Calculated properties

According to HSE06 on r2SCAN+rVV10 geometries, Ga-doped antipolar orthorhombic Pbca ZrO2 with 6.25% Ga on the cation sites and 1.56% charge-compensating O vacancies on the O sites (in-plane cell vectors of the polar phase's (111) plane scaled by +2% biaxial strain, own orientation of lowest energy, one special quasi-random Zr30Ga2O63 cell) (remark: not checked against measurements) has an E_HOMO − E_HOMO(polar Pca2_1 film), anion-aligned of -0.05 eV and a ΔE_CBM vs polar Pca21 film (anion alignment) of 0.13 eV.
According to rev-vdW-DF2, AlCp adsorbed on Al-terminated Ni2Al3(10-11) has a shortest Al-Al bond length at the adsorbate/surface interface of 2.69 Å, a maximum Al–C bond distance in the adsorbate of 2.40 Å and a longest carbon-carbon bond length in the adsorbate of 1.43 Å.
At the transition-state theory on rev-vdW-DF2//r2SCAN+rVV10 level, the reaction Si-H* + WF6 → Si-WF5* + HF (ligand exchange on a hydrogen-ended surface) on 4H-SiC(0001) with 1 ML H (one per top Si) (in-plane supercell area of 0.98 nm²) (remark: not checked against measurements; a lower path may exist; on the hexagonally stacked one of this polytype's two terraces) shows a decadic logarithm of the unimolecular rate constant (s⁻¹) for reaction of the adsorbed complex at 300 °C of -13.9 and a decadic logarithm of the unimolecular rate constant (s⁻¹) for reaction of the adsorbed complex at 400 °C of -10.0.
At the DD-PBE0 on HSE06 geometries level, the phosphorus-hafnium pair (P_Si–Hf_Si) in alpha-quartz silica (charge 0, spin 1/2, about C1 symmetry, nucleus: O with 1 P at 1.60 Å and 1 Si at 1.64 Å, 1.6 Å from the atom with the most spin) (remark: this charge is never the stable one) shows an isotropic part of the ¹⁷O hyperfine tensor of -41.1 MHz, a ¹⁷O anisotropic hfi parameter (A∥ − a)/2 of -5.60 MHz, a ¹⁷O nuclear quadrupole coupling e²Qq/h of -7.58 MHz and a spin density integrated over the atom's Voronoi cell of 0.035 electrons.
At the HSE06 on r2SCAN geometries level, an H atom (neighbours Ga at 1.59 Å (which has 3 O), In at 2.26 Å (6 O); nearest O at 2.35 and 2.47 Å) at interstitial H (charge -1; as H on metal; nearest metals Ga at 1.6 Å, In at 2.3 Å, Zn at 2.7 Å, In at 2.8 Å and In at 3.3 Å) in amorphous phase of In-Ga-Zn-O with 3:2:1 cation stoichiometry (remark: such values missed their lab check, which had only other elements; a learned potential made the glass; usually not the lowest form at this charge) shows a ²H quadrupole coupling constant C_Q of 0.064 MHz and an asymmetry η_Q of the quadrupole coupling tensor of 0.24.
At the ωB97M-V//r2SCAN+rVV10 level, the etch reaction PbF2(s) + H2(g) → PbHF(g) + HF(g) of bulk PbF2 (Fm-3m) (remark: only r2SCAN+rVV10 has a lab check's verdict) shows a total reaction energy per atom removed of 3.63 eV.
At the rev-vdW-DF2 level, decomposition of adsorbed Ir(CO)3 to adsorbed Ir(CO)2 and adsorbed CO on the Ir(100) surface shows a d(Ir–C) at the transition state for the bond being cleaved of 2.49 Å, an imaginary frequency of the transition state (magnitude, rigid slab) of 128 cm-1, a net Bader charge of the adsorbate at the transition state of -0.07 e and a zero-point energy correction to the forward activation energy of -0.01 eV.
According to GGA-PBEsol, randomly placed Nb vacancies in Nb3Al (Pm-3n) (6.2 per 100 lattice sites, or 8% of the Nb sites) has a root mean square deviation (RMSD) of atomic positions from the lattice sites of 0.11 Å and an ε_max, largest principal strain against the volume-matched perfect crystal, in any cell, ±2 pp of 0.8 %.